First-principles data

We ran DFT-r2SCAN on GeNV2 [P6_3/mmc] and found that its bulk modulus is 160 GPa.
We ran DFT-r2SCAN on AlN3Ti2V2 [P6_3/mmc] and found that its bulk modulus is 211 GPa.
When In2LiPr [Fm-3m] is calculated with r²SCAN+rVV10, the bulk modulus is 47 GPa.
We ran DFT-r2SCAN on Al4Ca3Si6 [P-3m1] and found that its bulk modulus is 65 GPa.
We ran r²SCAN+U on CaVP2O7 [P-1] and found that its bulk modulus is 80 GPa.
When Ga2O7Sb2Sr [R32] is calculated with DFT-r2SCAN, the bulk modulus is 58 GPa.
We ran DFT-r2SCAN on BiPd5Se2 [I4/mmm] and found that its bulk modulus is 31 GPa.
When GeInS3 [P-31m] is calculated with r²SCAN+rVV10, the bulk modulus is 35 GPa.
We ran DFT-r2SCAN on GeLi2MgO4 [Pc] and found that its bulk modulus is 86 GPa.
We ran DFT-r2SCAN on B2Mo3 [P4/mbm] and found that its bulk modulus is 315 GPa.
We ran DFT-r2SCAN on As7BiGa8 [F-43m] and found that its bulk modulus is 67 GPa.
We ran DFT-r2SCAN on ordered Mg0.75Cd0.25O [Pmn2_1] and found that its bulk modulus is 120 GPa.
When Al3Ca2FO6 [P-1] is calculated with r²SCAN+rVV10, the bulk modulus is 95 GPa.
When As2LiNaS4 [P1] is calculated with r²SCAN+rVV10, the bulk modulus is 26 GPa.
We ran DFT-r2SCAN on Al8LiMn2 [Cm] and found that its bulk modulus is 85 GPa.
When AlICl2 [C2/m] is calculated with r²SCAN+rVV10, the bulk modulus is 7 GPa.
When OSc2Se2 [P2_1/c] is calculated with DFT-r2SCAN, the bulk modulus is 90 GPa.
We ran DFT-r2SCAN on BaLa2O4 [Fd-3m] and found that its bulk modulus is 93 GPa.
When ZnIn2TeS3 [P2/m] is calculated with r²SCAN+rVV10, the bulk modulus is 37 GPa.
We ran DFT-r2SCAN on GeINaO6 [P312] and found that its bulk modulus is 72 GPa.
We ran DFT-r2SCAN on Sr5YO6 [C2/m] and found that its bulk modulus is 102 GPa.
We ran DFT-r2SCAN on Ca2IrO6Ru [P2_1/c] and found that its bulk modulus is 194 GPa.
We ran DFT-r2SCAN on HfLaPd6 [P4/mmm] and found that its bulk modulus is 147 GPa.
When Cd2HgSeTe2 [Cmc2_1] is calculated with r²SCAN+rVV10, the bulk modulus is 45 GPa.